Simulation summary

| formula | symmetry | system | theory | remark | effective mass of electrons [m0] |
|---|---|---|---|---|---|
| ordered Al0.75Ga0.25As | P-43m | (111)-plane biaxial strain: +4.5%, cell clamped out of plane | PBEsol+D3(BJ) | - | 0.04 |
| Mg2ZnO3 | P-3m1 | -0.8% uniaxial strain along [0001] | r²SCAN+D4 | - | 0.34 |
| ordered GeS0.25Se0.75 | Pm | - | PBE | - | 0.25 |
| alpha-alane (aluminum hydride) | - | +2% axial strain along [0001] at fixed cross-section | PBE | - | 0.30 |
| ordered Hf0.5Zr0.5SiO4 | Pmm2 | using the HfZrTi2O8 cell parameters | LDA | - | 0.29 |
| K2NiF4-type MgRb2F4 | I4/mmm | - | PBE | - | 0.49 |
| RbYTiO4 | I4mm | - | PBEsol | doubtful | 1.07 |
| Mg3SSeTe | P3m1 | at a pressure of 2 GPa | WC | - | 0.21 |
| rock-salt lithium bromide | - | - | LDA | - | 0.34 |
| AlY2Sc2N5 | C2/m | - | r2SCAN | - | 0.28 |
| lanthanum zirconate | Fd-3m | uniaxial [001] strain of +1.5% | r2SCAN | - | 1.06 |
| cotunnite (lead chloride) | - | +1.2% isotropic strain within the (010) plane | PBEsol | doubtful | 0.60 |